* tetragonal Hg$_{3}$SeTe$_{2}$ (space group I$\bar{4}$m2): GGA-PBEsol formation energy from the elements -0.16 eV/atom